Simulation summary

DFT (r2SCAN) gives RhCo4Pt3 in C2/m an electronic DOS in a window of about ±0.2 eV centered on the Fermi energy of 0.713 states/eV per atom, a spin polarization P close to the Fermi level of -47.67 % and a highest spin magnetic moment among all atomic sites of 2.144 μB.

DFT (PBEsol) gives the (100) face of tetragonal Mg4Ag3 intermetallic in I4/mmm, #139 (6.6 Å film) an electronic DOS in a window of about ±0.2 eV centered on the Fermi energy of 0.284 states/eV per atom.

DFT (r2SCAN) predicts that tetragonal LaIr2Al2 intermetallic in P4/nmm, #129 has an electronic DOS in a window of about ±0.2 eV centered on the Fermi energy of 0.442 states/eV per atom.

AM05 gives a (110) surface slab of RhCu4Al5 intermetallic (about 9 Å thick ({310} on the underlying cubic axes), with Co for the outermost Cu) an electronic DOS in a window of about ±0.2 eV centered on the Fermi energy of 0.484 states/eV per atom.

DFT (PBEsol) gives the (010) face of orthorhombic MnFe2Ga intermetallic in Immm, #71 (4.0 Å film) an electronic DOS in a window of about ±0.2 eV centered on the Fermi energy of 0.964 states/eV per atom, a spin polarization P close to the Fermi level of -7.31 % and a highest spin magnetic moment among all atomic sites of 3.387 μB.

GAM gives a (001) surface slab of MoNi2 intermetallic (about 8 Å thick ({0001} on the underlying hexagonal axes), with Pt for the outermost Ni) an electronic DOS in a window of about ±0.2 eV centered on the Fermi energy of 0.803 states/eV per atom.

hybrid DFT (HSE06) predicts that Hf2Zr3N5 in I4/mmm has an electronic DOS in a window of about ±0.2 eV centered on the Fermi energy of 0.279 states/eV per atom.

DFT-LDA predicts that the (10-11) surface of ZnIr2Sn2 in P-3m1 (12.4 Å film) has an electronic DOS in a window of about ±0.2 eV centered on the Fermi energy of 0.442 states/eV per atom.

BEEF-vdW predicts that the (100) face of tetragonal Sc3SnO (scandium tin oxide) in P4/mbm, #127 (12.3 Å film) has an electronic DOS in a window of about ±0.2 eV centered on the Fermi energy of 1.077 states/eV per atom.

r²SCAN+SOC gives the (001) face of orthorhombic TaPd3 intermetallic in Pmmn, #59 (4.8 Å film) (remark: doubtful) an electronic DOS in a window of about ±0.2 eV centered on the Fermi energy of 0.606 states/eV per atom.

hybrid DFT (HSE06) predicts that MoPt5 in P-62m has an electronic DOS in a window of about ±0.2 eV centered on the Fermi energy of 0.879 states/eV per atom.

r²SCAN+SOC gives tetragonal Y5Pd4Ga intermetallic in P4/mmm, #123 an electronic DOS in a window of about ±0.2 eV centered on the Fermi energy of 0.545 states/eV per atom.

r²SCAN+SOC gives the (001) surface of PdAu2Cu2Zn2 in C2/m (12.5 Å film) (remark: doubtful) an electronic DOS in a window of about ±0.2 eV centered on the Fermi energy of 0.303 states/eV per atom.

DFT (PBEsol) predicts that the (10-11) surface of NiSn in P6/mmm (5.2 Å film) has an electronic DOS in a window of about ±0.2 eV centered on the Fermi energy of 0.561 states/eV per atom.

DFT-LDA gives the (11-20) face of hexagonal LaNiGe (lanthanum nickel germanide) in P6_3/mmc, #194 (8.2 Å film) an electronic DOS in a window of about ±0.2 eV centered on the Fermi energy of 1.123 states/eV per atom.

HSEsol gives hexagonal barium iridate in P6_3mc, #186 an electronic DOS in a window of about ±0.2 eV centered on the Fermi energy of 0.365 states/eV per atom.